Relaxed structures from a DFT study of CO adsorbed on bare tetragonal SrTiO3(001), SrO-ended

They can include metastable forms and reference structures, such as a clean host or a free molecule. Learned potentials proposed many of the starting structures, and made any amorphous part.

A slab (CO57Sr24Ti16), relaxed in r2SCAN+rVV10 with the first 40 atoms held:
98
Lattice="11.0046 0 0 0 11.0046 0 0 0 25" pbc="T T F"
O 5.495 0.001 5
O 10.998 0.001 5
O 2.754 2.752 5
O 8.257 2.752 5
O 5.495 5.503 5
O 10.998 5.503 5
O 2.754 8.255 5
O 8.257 8.255 5
Sr 2.751 0.003 5.193
Sr 8.253 0.003 5.193
Sr 5.499 2.754 5.193
Sr 11.001 2.754 5.193
Sr 2.751 5.505 5.193
Sr 8.253 5.505 5.193
Sr 5.499 8.256 5.193
Sr 11.001 8.256 5.193
Ti 5.501 0.002 6.918
Ti 11.003 0.002 6.918
Ti 2.749 2.753 6.918
Ti 8.252 2.753 6.918
Ti 5.501 5.505 6.918
Ti 11.003 5.505 6.918
Ti 2.749 8.256 6.918
Ti 8.252 8.256 6.918
O 4.061 1.313 6.957
O 9.564 1.313 6.957
O 1.31 1.441 6.95
O 6.812 1.441 6.95
O 4.188 4.064 6.958
O 9.69 4.064 6.958
O 1.437 4.192 6.951
O 6.939 4.192 6.951
O 4.061 6.816 6.957
O 9.564 6.816 6.957
O 1.31 6.943 6.95
O 6.812 6.943 6.95
O 4.188 9.567 6.958
O 9.69 9.567 6.958
O 1.437 9.694 6.951
O 6.939 9.694 6.951
O 0.002 0.002 8.88
O 5.505 0.003 8.911
Sr 8.251 0.015 8.92
Sr 5.506 2.712 8.93
Sr 10.995 2.748 8.921
O 2.779 2.793 8.916
O 8.208 2.791 8.921
O 0.002 5.505 8.913
Sr 2.712 5.501 8.93
Sr 8.291 5.503 8.931
O 2.781 8.219 8.919
O 8.212 8.215 8.916
Sr 0.009 8.256 8.921
Sr 5.495 8.293 8.93
Sr 2.751 10.99 8.919
O 5.506 5.503 8.97
O 1.418 1.315 10.791
O 9.676 1.432 10.831
O 1.323 9.576 10.836
O 9.581 9.693 10.786
O 6.922 1.329 10.879
O 4.175 1.427 10.867
Ti 2.739 2.736 10.922
O 1.316 4.074 10.875
O 9.569 4.189 10.875
Ti -0.001 5.5 10.912
Ti 5.501 5.502 10.854
O 1.432 6.819 10.879
O 9.685 6.934 10.871
Ti 8.264 8.264 10.923
O 6.825 9.581 10.872
O 4.076 9.681 10.87
Ti -0.001 11.003 10.862
Ti 5.502 11.003 10.914
Ti 8.241 2.763 10.959
O 6.797 4.09 11.021
O 4.08 4.195 11.015
O 6.919 6.814 11.02
O 4.203 6.921 11.002
Ti 2.763 8.238 10.956
Sr 8.303 0.007 12.632
Sr 10.995 2.702 12.636
Sr 0.009 8.297 12.636
Sr 2.703 10.994 12.631
Sr 5.433 2.635 12.725
Sr 2.628 5.429 12.729
Sr 8.377 5.57 12.731
Sr 5.566 8.363 12.723
O 5.494 0 12.831
O 10.999 0.002 12.786
O 2.622 2.62 12.799
O 8.328 2.686 12.837
O 11.002 5.506 12.834
O 2.683 8.321 12.835
O 8.384 8.389 12.798
C 5.495 5.508 13.37
O 4.721 4.715 14.023
O 6.288 6.282 14.024
